DFT results

LDA gives a sheet of WMoS4 an ionization energy of 6.04 eV.
PBEsol predicts that scandium gallium aluminum selenide (ScGaAl2Se6) (R3) has a volume of 21.5 Å³ per atom.
PBEsol gives rutile VO2 a formation energy of -2.44 eV per atom. Measurements on it find a formation enthalpy of -713 kJ/mol, or -2.46 eV/atom (tetragonal).
HSE06 predicts that InAlPSb (P3m1) has a computed band gap of 0.00 eV.
PBE gives tin oxide (SnO2) (P3221) a density of 4.554 g/cm³, a mean distance to the nearest neighbour of 1.974 Å, a lattice constant a of 5.457 Å, a lattice constant c of 6.391 Å and a mean distance from the Sn site to its 4 nearest neighbours of 1.978 Å. Experimentally, SnO2 (cassiterite, P42/mnm) has a density of 7 g/cm³ (synthetic).
PET-OMat-S (machine-learned potential) gives SnSi3CGe3 (Pm) (+1% biaxial strain in the (001) plane) a volume of 20.5 Å³ per atom.
Tersoff (force field) gives wurtzite GaAs (P63mc) (+2.4% biaxial strain in the (0001) plane, other dimensions held) an energy relative to the unstrained cell of 13.20 meV/atom and a mean in-plane stress, positive in tension of 3.704 GPa.
PBEsol gives iron antimonide (FeSb) (P63/mmc) a density of states within about 0.2 eV of the Fermi level of 0.883 states/eV per atom, a mean Fermi velocity of 3.293 10⁵ m/s, a spin polarisation near the Fermi level of -38.08 % and a largest spin moment on one atom of 1.223 μB.
PBEsol predicts that titanium molybdenum nitride (Ti2MoN3) (I4/mmm) (at 16 GPa) has a change in volume of -4.431 %.
r2SCAN predicts that barium titanium germanide (BaTiGe) (P4/nmm) (-0.8% biaxial strain in the (001) plane) has a density of states within about 0.2 eV of the Fermi level of 1.222 states/eV per atom, an energy relative to the unstrained cell of 1.216 meV/atom and a mean in-plane stress, positive in tension of -0.656 GPa.
PBE predicts that ordered Mg0.8Hg0.2O (R-3m) has a computed band gap of 1.26 eV.
PET-OMAD-S (machine-learned potential) predicts that tin cadmium selenide (SnCdSe2) (P4/mmm) has a volume of 24.1 Å³ per atom.
PBEsol+D3(BJ) gives a sheet of Bi5SbTe9 an electron effective mass of 0.09 electron masses.
PBEsol predicts that lanthanum scandium indium nitride (LaSc4InN6) (C2/m) has a hole mass (harmonic mean over directions) of 0.496 m_e.
PW91 gives cubic BaZrO3 (Pm-3m) (+0.8% biaxial strain in the (110) plane) an energy relative to the unstrained cell of 1.678 meV/atom and a mean in-plane stress, positive in tension of 2.333 GPa.
LDA predicts that an isolated sheet of SnSb2Te4 (+0.75% biaxial strain in its plane) has a hole mass (harmonic mean over directions) of 0.351 m_e, an energy relative to the unstrained cell of 0.594 meV/atom and a mean in-plane stress, positive in tension of 0.807 N/m.